Q: What does RPBE//rev-vdW-DF2 give for the reaction CHC* + O* → C2* + OH* on Ir(100)?
A: The activation barrier with respect to the separately adsorbed reactants is 1.28 eV.

Q: What does optB88-vdW//rev-vdW-DF2 give for the reaction Ru(EtCp)2* + O* → Ru(EtCp)* + cyclo[C(CH2CH3)(O)CHCHCHCH]* on Ru(0001) precovered with 7.5 O per nm² (1.59 nm² cell) (remark: the same calculation in rev-vdW-DF2 missed its lab check on clean surfaces' barriers; the path may rise further; only an estimate, as no saddle converged)?
A: The activation barrier with respect to the separately adsorbed reactants is 1.44 eV.

Task: estimate the r2SCAN+rVV10//rev-vdW-DF2 result for the reaction H2O* + O* → 2 OH* on Al-terminated Ni2Al3(10-11) (remark: the same calculation in rev-vdW-DF2 missed its lab check).
Answer: activation barrier with respect to the separately adsorbed reactants 0.12 eV

Task: estimate the r2SCAN+rVV10//rev-vdW-DF2 result for the surface reaction AlH3* + CuCl* → AlH3Cl* + Cu* on an Al/Cu-terminated θ-CuAl2(101) slab (remark: the same calculation in rev-vdW-DF2 missed its lab check).
Answer: activation barrier with respect to the separately adsorbed reactants 0.27 eV

Task: estimate the r2SCAN+rVV10//rev-vdW-DF2 result for CHCCCHCHO* + O* -> CHCCCHCO* + OH* on Rh (100) (remark: the same calculation in rev-vdW-DF2 missed its lab check).
Answer: activation barrier with respect to the separately adsorbed reactants 1.34 eV

Q: What does optB88-vdW//rev-vdW-DF2 give for the reaction AlBr* + H* → Al* + HBr* on Al-terminated D023-ZrAl3(110) (remark: the same calculation in rev-vdW-DF2 missed its lab check; the path's real top is probably higher; only an estimate, as no saddle converged)?
A: The activation barrier with respect to the separately adsorbed reactants is 1.69 eV.